* BaSbO(BO3) in Pnma, no. 62: DFT-r2SCAN mean Ba on-site force constant 90 N/m, mean Sb on-site force constant 328 N/m, mean B on-site force constant 629 N/m, mean O on-site force constant 273 N/m
* Au2(SeO3)2(SeO4) in Cmc2_1, no. 36: r²SCAN+rVV10 mean Au on-site force constant 472 N/m, mean Se on-site force constant 598 N/m, mean O on-site force constant 260 N/m
* C12H24INaO6 in R-3: r²SCAN+rVV10 mean Na on-site force constant 69 N/m, mean H on-site force constant 227 N/m, mean C on-site force constant 818 N/m, mean O on-site force constant 446 N/m, mean I on-site force constant 13 N/m
* Ba2AgTaO6 in Fm-3m: DFT-r2SCAN mean Ag on-site force constant 255 N/m, mean Ba on-site force constant 90 N/m, mean Ta on-site force constant 401 N/m, mean O on-site force constant 151 N/m
* rubidium difluoroiodate (RbIO2F2) in Pca2_1, no. 29: DFT-r2SCAN mean Rb on-site force constant 34 N/m, mean I on-site force constant 644 N/m, mean O on-site force constant 234 N/m, mean F on-site force constant 85 N/m
* cubic sodium antimonide: r²SCAN+rVV10 mean Na on-site force constant 29 N/m, mean Sb on-site force constant 53 N/m
* MnSn(BO3)2 in R-3, no. 148: r²SCAN+U mean Mn on-site force constant 126 N/m, mean Sn on-site force constant 426 N/m, mean B on-site force constant 620 N/m, mean O on-site force constant 341 N/m
* alpha-potassium octahydrotriborate: DFT-r2SCAN mean K on-site force constant 23 N/m, mean B on-site force constant 464 N/m, mean H on-site force constant 146 N/m
* La2WO6 in P2_12_12_1, no. 19: DFT-r2SCAN mean La on-site force constant 186 N/m, mean W on-site force constant 617 N/m, mean O on-site force constant 195 N/m
* anti-Th3P4-type Y4Sb3: r²SCAN+rVV10 mean Y on-site force constant 88 N/m, mean Sb on-site force constant 106 N/m
* CH8BeF4LiNO in P21/c: r²SCAN+rVV10 mean F on-site force constant 138 N/m
* Ba3Ta2O7 in I4/mmm: DFT-r2SCAN mean Ba on-site force constant 97 N/m, mean Ta on-site force constant 404 N/m, mean O on-site force constant 159 N/m